We ran MACE-MPA-0 (machine-learned potential) on WMoS3Te in P-6m2 (remark: doubtful: it includes the strain energy of another functional's geometry) and found that its formation energy per atom is -0.62 eV atom⁻¹.